According to r2SCAN + SOC, electrons as charge carriers in Ba1 Mg1 Si1 [P4/nmm] (remark: The undoped crystal's own electrons and holes change the coefficient by 10 μV/K or more up to 10²⁰ per cm³ at 300 K, up to 10²⁰ at 600 K and up to 10²⁰ at 900 K, and the second set's often at heavier doping and lower temperature too. Those values, of which some even have their sign reversed, hang on the overlap, and on giving electrons and holes the same relaxation time. r2SCAN can close a real gap. HSE06 gives these bands no gap) has a thermopower at 600 K for a doping level of 1e+18 cm⁻³ of 18 μV/K, a thermopower at 600 K for a doping level of 1e+19 cm⁻³ of 18 μV/K, a thermopower at 600 K for a doping level of 1e+20 cm⁻³ of 12 μV/K and a thermopower at 600 K for a doping level of 1e+21 cm⁻³ of -36 μV/K. At the r2SCAN + SOC level, holes in Al2GeO [I-42d] (remark: The undoped crystal's own electrons and holes change the coefficient by 10 μV/K or more up to 10²⁰ per cm³ at 300 K, up to 10²¹ at 600 K and up to 10²¹ at 900 K, and the second set's often at heavier doping and lower temperature too. Those values hang on the overlap, and on giving electrons and holes the same relaxation time. r2SCAN can close a real gap. HSE06 gives these bands no gap) shows a thermopower at 600 K for a doping level of 1e+18 cm⁻³ of 16 μV/K, a thermopower at 600 K for a doping level of 1e+19 cm⁻³ of 16 μV/K, a thermopower at 600 K for a doping level of 1e+20 cm⁻³ of 22 μV/K and a thermopower at 600 K for a doping level of 1e+21 cm⁻³ of 40 μV/K.